Simulation summary

chalcopyrite MgSiAs2 in I-42d, (110) surface, 4.2 Å film by HSEsol -> valence band maximum below the vacuum level 5.86 eV
WSSe in R3m, sheet, 1 layer by PBE+D3(BJ) (remark: doubtful) -> valence band maximum below the vacuum level 5.73 eV